Calculations on an O atom (bonded to 3 In; 3.97 Å from the defect) at an O vacancy holding two H (charge 0; as two H on metals; the missing O was bonded to 2 In, 1 Ga and 1 Zn; nearest metals Zn at 2.0 Å, Ga at 2.4 Å, In at 2.5 Å, In at 2.5 Å and Ga at 3.3 Å) in low-density amorphous InGaZnO<sub>4</sub> (4.75 g/cm³) with r2SCAN (remark: not checked against measurements; a learned potential made the glass; with the core hole its sign may differ) yield an initial-state oxygen 1s core-electron binding energy minus its mean value in the film without defects of -0.25 eV and an initial-state oxygen 1s core-electron binding energy minus that of the same atom without the defect of 0.06 eV.